Computed values

At the r²SCAN level, neutral V_N (next to 6 Ti) in HfInNTi in P3̄m1 (simulation box of 32 atoms) shows a density of states within about 0.4 eV of the Fermi energy of 0.503 states/eV per atom.

According to OFR2, Ge₃Ti₅ in P6₃/mcm has a density of states within about 0.4 eV of the Fermi energy of 0.723 states/eV per atom.

At the r²SCAN level, a neutral Pd interstitial in Sr2PdIn2Sn4 in I4/mmm (36-atom cell) shows a density of states within about 0.4 eV of the Fermi energy of 0.450 states/eV per atom.

At the HSE06 level, Al₄NiPtRu₂ in P4/mmm shows a density of states within about 0.4 eV of the Fermi energy of 0.186 states/eV per atom.

At the HSE06+D3(BJ) level, Nb₂Se₇TeW₂ in P1 shows a density of states within about 0.4 eV of the Fermi energy of 0.340 states/eV per atom.

According to PBEsol, Pb_Ge (site 3 of 3) in AlGe₄Pt₃Y₂ in P4̄m2 (on 1 of 16 sublattice sites) has a density of states within about 0.4 eV of the Fermi energy of 0.301 states/eV per atom.

At the LDA level, C₃SiTi₈ in R3̄m shows a density of states within about 0.4 eV of the Fermi energy of 0.737 states/eV per atom.

According to r²SCAN, Au₃V in Pmmn has a density of states within about 0.4 eV of the Fermi energy of 0.651 states/eV per atom and a maximum local spin moment of 2.366 Bohr magnetons.